Calculated properties

compound; space group; system; method; remark; result
Au₅CuNi₃; No. 42; -; EAM (force field); -; "transverse speed of sound in a polycrystal 1.484 km/s; elastic Debye temperature 204.5 K"
CuIn₈Ir₃; No. 221; -; r²SCAN; doubtful; "shear modulus (Hill average) 32.36 GPa; Young's modulus (Hill average) 88.04 GPa; Poisson's ratio (Hill average) 0.360; longitudinal speed of sound in a polycrystal 3.820 km/s; transverse speed of sound in a polycrystal 1.785 km/s; elastic Debye temperature 216.1 K"
ordered In₀.₂Ga₀.₈As; No. 8; -; GGA-PBEsol; -; formation energy -0.28 eV per atom
Y2NbIr4Si3; P-4m2; Al substituting for Si (5-fold site), 1 in 12; HSE06; -; density of states within about 0.4 eV of the Fermi level 0.410 states/eV per atom
MoReS3Se; P2/m; sheet, 1 layer; rVV10; doubtful; work function 4.85 eV
AgNaSe₄Y₂; No. 10; -; HSE06; -; "calculated widest gap near the Fermi level 2.532 eV; calculated gap between filled and empty levels 2.532 eV"
(1 1 0)-oriented MgTiZr₂ surface; No. 123; thickness t = 6.4 Å; GGA-PBEsol; -; work function 3.70 eV
Ca3PdAl3Ge2; P-62m; (10-10) surface, 6.0 Å film; WC; doubtful: it includes the strain energy of another functional's geometry; surface energy 1.27 J/m²
(0 1 0)-oriented Au₅Sc surface; No. 12; thickness t = 8.1 Å; GGA-PBEsol; -; density of states within about 0.2 eV of the Fermi level 0.481 states/eV per atom
ordered GeS₀.₂₅Te₀.₇₅; No. 8; substitutional iodine on the tellurium site (site 1 of 4), 1 in every 12 substituted; WC; doubtful: it includes the strain energy of another functional's geometry; substitution energy 0.44 eV
AsC₂SbZr₄; No. 187; neutral oxygen interstitial, 32-atom host supercell, chemical potentials taken from the elemental phases; GGA-PBEsol; -; formation energy -1.94 eV
(1 0 0)-oriented FeMnSi₂Y surface; No. 119; thickness t = 5.8 Å; LDA; -; "density of states within about 0.2 eV of the Fermi level 0.873 states/eV per atom; spin polarisation near the Fermi level -18.37 %; largest spin moment on one atom 2.521 μB"